Calculated properties

* γ-eucryptite (LiAlSiO4) (Pc, No. 7): r2SCAN meta-GGA Al 3p PDOS per atom integrated over occupied states 0.7, occupied Al 3p band center relative to the valence band maximum -3.41 eV, Si 3p PDOS per atom integrated over occupied states 0.9, occupied Si 3p band center relative to the valence band maximum -3.88 eV, O 2p PDOS per atom integrated over occupied states 5.2, occupied O 2p band center relative to the valence band maximum -2.25 eV
* Cu8AuSe6 (R-3, No. 148): r2SCAN meta-GGA N(E_F) 0.45 per eV per atom
* Ni3PtO6 (R3): HSE06 hybrid DFT calculated minimum direct band gap 0.27 eV
* pyrochlore Er2V2O7: r2SCAN+U average QTAIM atomic volume of Er 12.2 Å3, average QTAIM atomic volume of V 6.9 Å3, average QTAIM atomic volume of O 12.1 Å3
* Ca2Si3 (Cmcm, No. 63): r2SCAN meta-GGA Si 3p PDOS per atom integrated over occupied states 3.4, DOS-weighted average of E − E_F over occupied Si 3p states -3.69 eV
* Sc3NiIr2 (P4/mmm, No. 123): r2SCAN meta-GGA plasma energy 4.88 eV, rms band velocity at the Fermi level 5.83 ×10⁵ m/s, ρλ 12.9 ×10⁻¹⁶ Ω m², minimum plasma frequency 3.80 eV, maximum plasma frequency 6.51 eV, resistivity scaling figure of merit ρλ for the best axis 8.35 ×10⁻¹⁶ Ω m²
* Pb3(AsO4)Br3 (R3m, No. 160): r2SCAN+rVV10 hull distance 37 meV atom⁻¹, cohesive energy 3.86 eV/atom, crystal density 5.83 g/cc, ΔE_f with SOC -1.206 eV/atom
* La2UZrN4 (P2/m, No. 10): r2SCAN meta-GGA net spin moment 0.00 Bohr magnetons per atom